Calculated properties

According to r2SCAN+rVV10, CsLuUS$_{5}$ (space group Cmcm) has a magnitude of the spin contribution to the uranium magnetic moment in the presence of SOC of 1.79 Bohr magnetons.
According to r²SCAN, GaSnSbO$_{6}$ (space group P-31c) has an O NQCC (absolute value) of 7.09 MHz and a position of the highest-frequency peak in the oxygen NQR spectrum of 2.00 MHz.
At the r2SCAN+U+rVV10 level, Cr$_{2}$MoO$_{8}$ (space group Cmm2) shows a calculated hydrostatic deformation potential of the lowest direct gap (dE/d ln V) of 2.78 eV, a logarithmic volume derivative of the magnetic moment of -0.10 and an incompressibility K of 37.7 GPa.
At the HSE level, KYPaS$_{4}$ (space group Imma) shows a calculated band gap of 1.87 eV.